First-principles data

Task: estimate the TASK result for a TlK₂Br₃(010) slab [#71] (thickness t = 13.1 Å).
Answer: E_vac − E_VBM 5.9 eV

Task: estimate the rev-vdW-DF2 result for a neutral S vacancy in Hf2SSe3 [P3m1] (24-atom cell) (remark: doubtful: the moment doesn't fit the electron count, so bands are partly filled on this k-mesh).
Answer: calculated electronic gap between occupied and empty levels 0.000 eV

Q: What does DFT (LDA) give for a ZnLi₄N₂(112̄0) slab [#166] (thickness t = 3.6 Å)?
A: The E_vac − E_VBM is 3.1 eV.

Task: estimate the vdW-DF3-opt2 result for a Zn₂AuY₃(101̄0) slab [#164] (thickness t = 13.0 Å).
Answer: workfunction 3.6 eV